First-principles data

A (0001) film of Nb2Mn (about 11 Å thick ({111} on the underlying cubic axes), with Ta for the outermost Nb) was studied in DFT (PBE), where its E_vac − E_F equals 3.56 eV.
Within DFT (PBE), the (110) surface of TaNb3 in Fm-3m (4.6 Å film) is found to have an E_vac − E_F of 4.45 eV.
Within DFT (PBE), the (110) surface of TiCoCu2 in Pmmm (4.3 Å film) (remark: doubtful) is found to have an E_vac − E_F of 4.48 eV.
A (11-20)-oriented surface of AgIn in #156 (9.8 Å thin film) was studied in DFT (PBE), where its E_vac − E_F equals 3.88 eV.
Within DFT-LDA, a (100)-oriented surface of C16 Al2Cu (15.2 Å thin film) is found to have an E_vac − E_F of 4.56 eV.
A (001)-oriented surface of InGaBi2 in #115 (19.1 Å thin film) was studied in vdW-DF-cx, where its E_vac − E_F equals 4.42 eV.
Within DFT-LDA, a (001)-oriented surface of testibiopalladite (PdSbTe) (10.0 Å thin film) is found to have an E_vac − E_F of 4.87 eV.
The (100) surface of WMoSi4 in Cmmm (9.1 Å film) was studied in DFT (PBEsol), where its E_vac − E_F equals 4.36 eV.
Within DFT (PBEsol), the (11-20) surface of TiCu in P-6m2 (8.1 Å film) is found to have an E_vac − E_F of 3.26 eV.
A (11-20)-oriented surface of CoCu in #187 (4.9 Å thin film) was studied in DFT (PBE), where its E_vac − E_F equals 3.84 eV.
Within vdW-DF-cx, a free-standing 2D crystal of TaWS4 in #8 (1L) is found to have an E_vac − E_F of 6.00 eV.
Within DFT (PBE), the (110) surface of CoN in F-43m (4.5 Å film) is found to have an E_vac − E_F of 5.05 eV.
Within r2SCAN meta-GGA, a (10-11)-oriented surface of Ni3S2 in #155 (12.0 Å thin film) is found to have an E_vac − E_F of 4.65 eV.
Within optB88-vdW, a (11-20)-oriented surface of AuNiSb2 in #164 (8.4 Å thin film) is found to have an E_vac − E_F of 4.65 eV.
A (110)-oriented surface of YInN2 in #123 (4.8 Å thin film) was studied in DFT (PBEsol), where its E_vac − E_F equals 3.63 eV.
Within r2SCAN meta-GGA, a (10-10)-oriented surface of NbTa2O6 in #164 (9.4 Å thin film) is found to have an E_vac − E_F of 4.21 eV.
Within DFT-LDA, a (001)-oriented surface of AgCu in #129 (21.5 Å thin film) is found to have an E_vac − E_F of 4.82 eV.
A (001)-oriented surface of TaW2Mo in #15 (9.0 Å thin film) was studied in WC, where its E_vac − E_F equals 4.46 eV.
Within DFT (PBEsol), the (10-10) surface of NiPt in R-3m (5.4 Å film) is found to have an E_vac − E_F of 5.15 eV.
The (10-10) surface of MgYAg in P-62m (6.5 Å film) was studied in optB88-vdW, where its E_vac − E_F equals 2.67 eV.
The (001) surface of MnP-type PdSi in Pnma (12.2 Å film) was studied in DFT (PBE), where its E_vac − E_F equals 4.57 eV.
Within DFT (PBE), a (010)-oriented surface of ZrGe2 in #63 (22.3 Å thin film) is found to have an E_vac − E_F of 4.16 eV.
A slab model of the (101) surface of Hf2Si (thickness ~10 Å, Ge replacing the outermost Si atoms) was studied in r2SCAN meta-GGA, where its E_vac − E_F equals 3.45 eV.
A (110)-oriented surface of Li2GaPTe in #123 (7.6 Å thin film) was studied in DFT (PBEsol), where its E_vac − E_F equals 4.52 eV.
The (010) surface of WP2 in Cmc21 (11.1 Å film) was studied in revPBE, where its E_vac − E_F equals 4.72 eV.
Within r2SCAN meta-GGA, a (100)-oriented surface of CaFeCoP2 in #119 (7.6 Å thin film) (remark: doubtful) is found to have an E_vac − E_F of 4.22 eV.
The (100) surface of orthorhombic PtSi in Pnma (11.2 Å film) was studied in DFT (PBEsol), where its E_vac − E_F equals 5.03 eV. In experiments on PtSi (Pnma), the work function is 5.4 eV (300 K).
A (111)-oriented surface of Pt3Hg in #221 (11.6 Å thin film) was studied in DFT-LDA, where its E_vac − E_F equals 5.59 eV.
A free-standing 2D crystal of PdTaNbS6 in #8 (thickness of 2 layers) was studied in PBE+D3(BJ), where its E_vac − E_F equals 5.52 eV.
Within DFT-LDA, a (001)-oriented surface of HfTiN2 in #59 (5.3 Å thin film) is found to have an E_vac − E_F of 3.38 eV.
A (111)-oriented surface of NaTl-type LiZn (10.7 Å thin film) was studied in DFT (PBE), where its E_vac − E_F equals 2.80 eV.
A slab model of the (11-20) surface of Zr (thickness ≈ 8 Å) was studied in WC, where its E_vac − E_F equals 2.49 eV.